First-principles data

bare Cu2O(111), ordered monolayer of the carboxylic acid C19H38O2 (R-COOH → RCOO* + H*, R = octadecyl, H* on a surface anion), 4.84 molecules per nm², 3 per cell; rev-vdW-DF2 (remark: a non-stoichiometric surface may be more stable; not every molecule is bonded to the surface; protons moved, so the layer isn't quite the equation's product; includes a rearrangement of the surface); n(gauche) for the tail bonds 0 per cell; average number of bonds between adsorbate and surface, N_b 0.67 per molecule; mean bonding distance between oxygen in the molecule and copper in the surface 1.85 Å
La-doped monoclinic ZrO₂ (P21/c) with La on 12.5% of cation sites and charge-compensating vacancies on 3.12% of O sites, on a (111) polar-phase template at +2% epitaxial strain, in its own energetically favored orientation, one Zr₂₈La₄O₆₂ quasirandom configuration; r2SCAN+rVV10; mean BEC of La 4.33 e; mean BEC of Zr 5.26 e; mean BEC of O -2.66 e
wurtzite AlN (P63mc), Ni migration by the interstitial mechanism, path: the lowest for long-range travel within one plane, charge +2; r2SCAN (remark: the supercell may bias an open shell's anisotropy; not checked against measurements); dE_m/dε for in-plane biaxial strain, (001) plane (ε > 0 in tension) 78 meV/%; lowest (signed) strain coefficient of the migration energy among orientations, under uniaxial tension along [100] 25 meV/%; highest change in migration barrier per unit tensile strain over all orientations, uniaxial stress along [100] 29 meV/%
WO(OH)(a) → WO₂(a) + H(a) on the Si-terminated (112) face of the tetragonal polymorph of WSi₂; harmonic transition-state theory on optB88-vdW//rev-vdW-DF2 (remark: the same calculation in rev-vdW-DF2 missed its lab check on barriers; the surface itself rearranges); log10 of the reverse reaction rate per site in s⁻¹ at unit coverages and 300 °C 0.4
InGaZnO₄ in the amorphous phase, In atom (bonded to 6 O; to 5 O without the defect; 3.92 Å from the defect) at an O vacancy (charge +2; the missing O was bonded to 2 Ga and 1 Zn; nearest metals Ga at 2.1 Å, Zn at 2.2 Å, Ga at 2.6 Å, Zn at 3.0 Å and In at 3.2 Å); r2SCAN (remark: not checked against measurements; a learned potential made the glass; without the cell's charged background, about 0.2 eV higher per unit of positive charge; with the core hole its sign may differ); initial-state contribution to the In 1s binding energy shift from the average over In atoms in the defect-free film 0.34 eV; change in the atom's initial-state In 1s binding energy on introducing the defect 0.51 eV
gaseous cyclo[C(CHCH2)CHCHCHCHCH], 10 Pa in 100 Pa N₂; unimolecular rate theory on ωB97M-V//PBE0-D3(BJ) (remark: this method missed its lab check on main-group rates; faster routes may be missing); log10 of the upper limit to the total single-step unimolecular decomposition rate in s⁻¹ at 100 °C -42.8; log10 of the upper limit to the total single-step unimolecular decomposition rate in s⁻¹ at 200 °C -30.2; log10 of the upper limit to the total single-step unimolecular decomposition rate in s⁻¹ at 300 °C -21.9; log10 of the upper limit to the total single-step unimolecular decomposition rate in s⁻¹ at 400 °C -16.1
platinum silicide (PtSi) (Pnma), (102) face, outer planes as cut: Pt/Pt/Si/Pt at depths of 0.0/0.6/1.2/1.3 Å, axes: 5.7 × 3.6 × 6.0 Å; r2SCAN+rVV10//rev-vdW-DF2 (remark: not checked against measurements); specific surface energy (at mid-range chemical potentials) 1.87 J/m2
adsorbate-free Co(0001), In atom (in CH3In; bonded to C, and to 3 Co of the surface) of reacted InMe3 (split into CH3In (on Co) and 2 × CH3 (on Co)), at a coverage of 1.19/nm²; PBEsol ΔSCF on r2SCAN+rVV10 geometries (remark: not checked against measurements; other products may be lower); core-level In 3d5/2 binding-energy shift (relative to In bonded to 3 C in gaseous InMe3, after adding the adsorbate-free surface's work function) -1.43 eV
a free-standing (001) film of 4 cation layers cut from α-PbO2-type (Pbcn) TiO2, indexed on a 4.5 × 5.5 × 4.9 Å cell, bare; one-shot HSE06 on r2SCAN+rVV10 orbitals and geometries (remark: not checked against measurements); specific surface energy (mean of both faces) 1.12 J/m2
polar orthorhombic Hf₀.₅Zr₀.₅O₂ (space group 29) with cation-site Sc at 6.25% and compensating O vacancies on 1.56% of the O sublattice, (111) epitaxial film, biaxial strain of -2%, alloy modelled by one Hf₁₅Zr₁₅Sc₂O₆₃ SQS, spatially uniform switching by oxygen transit through the metal planes, via Pbcm; r2SCAN+rVV10; V_TS per cation 32.23 Å³; calculated band gap (at the transition state) 3.68 eV
COH* dissociation to CO* + H* on the CoAl(110) surface exposing both Al and Co; rev-vdW-DF2 (remark: not checked against measurements); energy of reaction with all species adsorbed separately -1.27 eV
β-silicon nitride (P6₃/m), point defect v_Si, charge 0, spin 1, about Cs symmetry, nucleus: N with 3 Si at 1.74 Å, 2.79 Å from the atom with the most spin, mean of 2 alike; DD-PBE0 on HSE06 geometries; ¹⁴N Fermi contact hyperfine constant 2.12 MHz; ¹⁴N anisotropic hyperfine constant b (A∥ = a + 2b) 0.86 MHz; quadrupolar coupling constant C_Q for nitrogen-14 -2.29 MHz; Voronoi spin population of the atom 0.028 electrons
2H-WSe2 (P63/mmc), Mn on W's site; r2SCAN+rVV10; manganese Bader net charge at a total defect charge of 0 0.93 e; manganese Bader net charge at a total defect charge of -1 0.95 e; manganese Bader net charge at a total defect charge of -2 1.01 e
gaseous BEt2, name: diethylboron; r2SCAN-D4//ωB97X-D3(BJ); adiabatic ionisation energy 5.97 eV
dissociative attachment of a free electron to GeH₃I (gas phase, products GeH₂I⁻ and H); ωB97M-V//ωB97X-D3(BJ) (remark: not checked against measurements); 0 K thermochemical limit for the reaction 0.85 eV
reactant complex of the gas-phase oxidative addition IrCp(CO) + SiH2Cl2 → Ir(SiH2Cl)CpCl(CO), triplet electronic state; ωB97X-D3(BJ); S − ΣS(free reactants) at 298 K, 1 bar -175.8 J/(mol K); Ir–Cl distance for the extra bond between the two reactants 2.86 Å; Mayer bond order of the extra iridium–chlorine bond connecting the two reactant fragments 0.25; q_Hirshfeld (first reactant fragment) 0.31 e; total spin population on the atoms of the first reactant 1.43